First-principles data

Task: estimate the RPBE ΔSCF on r²SCAN+rVV10 geometries result for a surface Ru atom (bonded to O and 9 Ru, and to Cl of the adsorbate; 1.1 Å below the adsorbate-free surface's top heavy atom; one of 2 alike) beside reacted MoO2Cl2 (split into ClMoO2 (on O and Ru) and Cl (on Ru)) on Ru(0001)-p(2×2)-O (θ = 1/4, hcp sites) (adsorbed at a surface density of 0.99 × 10¹⁴ per cm²) (remark: its lab check passed, but had no case like this; other products may be lower).
Answer: Fermi-referenced Ru 3d5/2 XPS binding energy calibrated to a single measured peak 280.14 eV and ruthenium 3d5/2 core-electron binding energy shift (ΔCEBE) from the same level in the substrate 0.14 eV